r2SCAN on r2SCAN+rVV10 geometries gives intact adsorbed SiMe3(OEt) on hydroxylated monoclinic ZrO2(-111), with 4.5 bridging OH per nm² (coverage 0.75 per nm²) (remark: a bond of the surface opens) a ΔE_vac relative to the adsorbate-free surface of -0.74 eV.

rev-vdW-DF2 gives Ir(acac)(CO)2* → Ir(CO)2* + acac* on Ir(211) with 2.2 Si per nm² preadsorbed (1.82 nm² cell, acac: acetylacetonate) (remark: this method missed its lab check on clean surfaces' barriers; the saddle has no imaginary mode on a rigid slab) an ETS − EIS, with the adsorbed reactant as initial state of 0.75 eV and an Ea,app (from the gas-phase reactant) of -2.63 eV.

r2SCAN gives Sn on Ga's site near the interface of amorphous Al2O3 on amorphous InGa3Zn2O8 (6.3 Å into the amorphous InGa3Zn2O8 from interface 1, at a site bonded to 4 O, Fermi level at the VBM of amorphous InGa3Zn2O8, against grey Sn and α-Ga) (remark: one site in one model; not checked against measurements) a formation energy, charge state +1 of -0.36 eV.

RPBE on r2SCAN geometries gives one impact of a neutral 5 eV Cl atom on bare Ru(0001) (incident along the normal, on a line that passes 0.77 Å from Ru at the top and 1.30 Å from Ru 2.0 Å below the top, slab at 0 K) (remark: not checked against measurements; one trajectory, not a mean) a net reaction energy of the Cl impact, relaxed slab with Cl and all ejecta at rest, against the untouched slab and free projectile of -3.32 eV.

HSE06 gives Au on Si's site next to Se on Si's site in diamond cubic Si [Fd-3m] (in its lowest form at each charge) a relaxation volume ΔV_rel of the 0 charge state of 8.3 Å3, a minimum dE_f/dε over defect orientations for biaxial tensile strain in the (001) plane, charge state 0 of -109 meV/%, a largest (most positive or least negative) strain derivative of the formation energy among defect orientations, (001) biaxial tension, q = 0 of -42 meV/%, a lowest slope of formation energy vs. tensile strain among defect orientations, uniaxial stress along [110], charge 0 of -73 meV/% and a highest slope of formation energy vs. tensile strain among defect orientations, uniaxial stress along [110], charge 0 of 8 meV/%.

r2SCAN predicts that P-4m2 InAlP2 doped with 1.4×10²¹ cm⁻³ Zn (12.5% of the In sites) (ordered alloy, periodic array of neutral dopants, at the undoped r2SCAN lattice, no spin-orbit coupling) (remark: the same calculation in HSE06 missed its lab check) has an optical (conductivity) effective mass of holes of 0.695 mₑ and an unscreened plasma frequency of 1.64 eV.

PBE0-D3(BJ)/SMD//B3LYP-D4 predicts that the SiF2-O Si-O bond of the ring SiF2O(SiH2O) (a strained SiO2 cluster model) cleaved by HF with H3O⁺ in water (3 further explicit waters, etchant at 1 mol/L, its parts already together, associative path) (remark: this method missed its lab check; rough, as its top isn't a saddle) has a Gibbs free energy barrier at 25 °C (largest rise from the reactants or any preceding minimum) of 40.3 kJ/mol and a log10(k_Eyring/s⁻¹) per bond at 25 °C with 1 mol/L pre-associated etchant of 5.7.

HSE06 predicts that C_N-Ca_Al in AlN (charge -1, spin 1/2, about C3v symmetry, nucleus: Al with 4 N at 1.90 to 1.93 Å, 2.67 Å from the atom with the most spin) has a quadrupole coupling constant CQ(²⁷Al) of 4.13 MHz, a quadrupolar asymmetry parameter ηQ of 0.00, an atomic spin population (Voronoi partitioning) of 0.012 electrons, a s-orbital spin population in the atom's PAW sphere of -0.001 electrons, a p contribution to the site's PAW-sphere spin magnetisation of -0.002 electrons and a d-orbital spin population in the atom's PAW sphere of 0.003 electrons.

r2SCAN-D4//ωB97X-D3(BJ) gives the gas-phase ligand metathesis of allyldicarbonyl(cyclopentadienyl)molybdenum with SiH(CH3)3 giving dicarbonyl(cyclopentadienyl)hydridomolybdenum and Si(CH2CHCH2)(CH3)3 (remark: not checked against measurements) an activation enthalpy ΔH‡ at 298 K for the singlet pathway from isolated reactants of 174.7 kJ/mol.

r2SCAN predicts that polar orthorhombic (Pca21) HfO2 with Gd on 6.25% of the cation sites and compensating vacancies on 1.56% of the O sites ((001) film at -2% biaxial strain, one quasi-random Hf30Gd2O63 cell, uniform polarization reversal with oxygen crossing the cation planes, through Pbcm) (remark: the same calculation in r2SCAN+rVV10 missed its lab check; real films switch at far lower fields) has an intrinsic Ec from the steepest slope of the path (forward) of 21.8 MV/cm and an intrinsic coercive field for backward switching, from the steepest slope of the energy path of 20.8 MV/cm.

ωB97X-D3(BJ) predicts that the reactant-side complex (gas-phase protolysis, CoCl2 + H2O2 → Co(OOH)Cl + HCl) (quartet) has a r(Co–Cl) of the scissile bond of 2.17 angstrom, a Mayer bond order for the cobalt–chlorine bond that undergoes cleavage in the reaction of 0.91, a r(H–O) of the scissile bond of 0.98 angstrom, a Mayer bond order for the hydrogen–oxygen bond that undergoes cleavage in the reaction of 0.93, a d(Co–O) for the bond formed by the reaction of 2.11 angstrom and a cobalt-oxygen bond order from Mayer analysis for the bond that the reaction forms of 0.31.

r2SCAN+rVV10 gives layered hexagonal AlN alloyed with Mg and Hf (8.33% and 8.33% of the cation sublattice, respectively), flat layers imposed (clamped to the wurtzite phase's (0001) plane at +1% biaxial strain, one quasi-random Al40Mg4Hf4N48 cell) (remark: not checked against measurements) an a of 3.203 angstrom and a unit-cell parameter c of 4.418 angstrom.

harmonic transition-state theory on r2SCAN+rVV10//rev-vdW-DF2 predicts that the reaction Rh(hfac)(CO)2* → Rh(CO)2* + hfac* on Rh(111) precovered with 5.7 CO per nm² (1.57 nm² cell, hfac: hexafluoroacetylacetonate) (remark: the same calculation in rev-vdW-DF2 missed its lab check on clean surfaces' barriers; the barrier may be too high, as the path starts above the reactants' lowest state; the slab's lower magnetic state isn't used; may be too fast, as any rise to the separated fragments isn't counted) has a log10 kf(200 °C) in s⁻¹ of 3.1, a log10 kf(300 °C) in s⁻¹ of 4.7, a log10 kf(400 °C) in s⁻¹ of 5.8 and a base-10 logarithm of the reaction probability per incident gas molecule at 300 °C, if not blocked by the layer of 0.0.

PBEsol ΔSCF on HSE06 geometries predicts that an O atom (bonded to 1 Ga at 1.85 Å and 2 Al at 1.85 to 1.89 Å; 2.9 Å from the defect's centre; 0.9 Å into the amorphous Al2O3 from the interface at the Ga face (0001) of Al0.25Ga0.75N) at an N vacancy with added F (charge +2; 1.4 Å into the Al0.25Ga0.75N from the interface at the Ga face (0001) of Al0.25Ga0.75N) in a stack of Al2O3/Al0.25Ga0.75N(0001) interface (remark: atoms' shifts narrowly missed their lab check; one small model of the interface; the glass has partly ordered) has an O 1s BE shift (reference: mean peak position inside the amorphous Al2O3, defect absent) of 1.20 eV, an initial-state term of the O 1s XPS chemical shift, measured from the mean peak position within the amorphous Al2O3 layer of the model without the defect of 1.70 eV and a final-state shift ΔEFS(O 1s) vs. the mean line inside a-Al2O3 without the defect of -0.50 eV.

HISS predicts that P_N-Vac_N in GaN (net spin 1 μB at charge +2 and 0 μB at charge +1) (remark: one charge is never the lowest (negative U); such values missed their lab check) has a Franck–Condon energy EFC in final charge state +2, from the ground-state geometry of initial charge state +1 of 0.83 eV, a Huang–Rhys factor S for relaxation in charge state +2 from the geometry of charge state +1 of 33, an effective phonon energy ħΩ in charge state +2, along the +2/+1 configuration coordinate of 22 meV, a Franck–Condon energy EFC in final charge state +1, from the ground-state geometry of initial charge state +2 of 0.95 eV, a Huang–Rhys factor S for relaxation in charge state +1 from the geometry of charge state +2 of 33 and an effective phonon energy ħΩ in charge state +1, along the +2/+1 configuration coordinate of 25 meV.

r2SCAN gives an O atom (bonded to 1 In and 2 Ga; 2.80 Å from the defect) at interstitial H (charge -1; as H on metal; nearest metals In at 1.8 Å, In at 3.0 Å, Ga at 3.1 Å, Ga at 3.2 Å and Ga at 3.2 Å) in amorphous 1:4:1 indium-gallium-zinc oxide (remark: not checked against measurements; a learned potential made the glass; usually not the lowest form at this charge; includes a lasting rearrangement of the glass; without the cell's charged background, about 0.2 eV higher per unit of positive charge; with the core hole its sign may differ) an O 1s BE shift (initial state only) vs. mean O BE of the defect-free film of -0.32 eV and an O 1s binding energy shift in the initial-state approximation, relative to the same atom without the defect of -0.03 eV.